We ran DFT-r2SCAN on BaTe (space group Pm-3m) and found that its lattice constant a is 4.242 Å, its density is 5.765 g/cm³, its mean distance to the nearest neighbour is 3.673 Å, its shortest distance from Te to its first shell of neighbours is 3.673 Å and its longest distance from Te to its first shell of neighbours is 3.673 Å. When BaTe (Fm-3m) is measured, the density is 5.13 g/cm³ (298 K).